First-principles data

When Te (P3121) is measured, the electron affinity is 4.6 eV. r2SCAN gives the (0001) surface of trigonal Te in P3121 (6.0 Å film) an electron affinity of 4.8 eV.

PBE+D3(BJ) predicts that a 2D form of Janus SnSSe (3L) (remark: doubtful) has an electron affinity of 5.7 eV.

PBE0@PBE predicts that the (010) surface of HfSiO4 in Cmmm (13.1 Å film) has an electron affinity of 4.7 eV.

HSE06@PBE gives the Cd_Al defect (next to 1 Al and 3 S) in a sheet of ordered AlSe0.5S0.5 (7.14% Cd doping) (remark: doubtful) an electron affinity of 5.5 eV.